| compound | space group | system | method | result | expt. |
|---|---|---|---|---|---|
| cesium chloride | No. 194 | - | DFT-PBEsol | density 2.783 g/cm³; mean nearest-neighbour distance 3.364 Å; cell length a 5.826 Å; unit-cell parameter c 6.835 Å; shortest Cs nearest-neighbor distance 3.364 Å | CsCl (Pm-3m): density 3983 kg/m³, or 3.983 g/cm³ |
| magnesium peroxide | No. 205 | (110) plane strained biaxially by +1% | DFT (LDA) | density 3.385 g/cm³; mean nearest-neighbour distance 1.671 Å; shortest O nearest-neighbour distance 1.477 Å; maximum distance from O to its first-shell neighbors 1.478 Å; strain perpendicular to the (110) plane -0.642 % | unstrained MgO2 (Pa-3): density 3.3 g/cm³ |